DFT results

Compound  Space group  Functional  Reflectivity at 450 nm [%]  Reflectivity at 550 nm [%]  Reflectivity at 633 nm [%]  Reflectivity at 650 nm [%]
La2In3  Fdd2  r²SCAN  53  51  55  56
Mo2MnB2  Immm  r²SCAN  52  54  58  58
Tl (thallium)  Im-3m  r²SCAN  78  73  73  73
Ba3Rh2In4  C2/m  r²SCAN  45  52  53  53
TiNbFe2  P4/mmm  r²SCAN  51  52  53  54
BaPtZn  Pnma  r²SCAN  42  49  59  59
Zr5Ga2Se2  Cmce  r²SCAN  45  47  48  48
Nb4Pd  C2/m  r²SCAN  61  66  68  69
ordered In0.8Ga0.2  P4/nbm  r²SCAN  84  84  83  83
Zr2Pd2Cu  P4/mbm  r²SCAN  48  50  51  52
Sc2Ni3Al5  Cmc21  r²SCAN  51  54  53  53
Sc2TiRu2  Cmmm  r²SCAN  49  52  53  53
Cu2AgZn2Ga2  C2/m  r²SCAN  71  72  75  75
CaPt2Zn3  Cmcm  r²SCAN  46  55  58  59
CaAg2InS4  I-42m  r²SCAN  26  19  16  16
Y3Ni3Zn  Cmcm  r²SCAN  54  54  54  54